At the PET-OMat-S (machine-learned potential) level, ZrNb2C (Cmmm) shows a min. optical phonon freq. at Γ (imag. as negative) of 141.9 1/cm.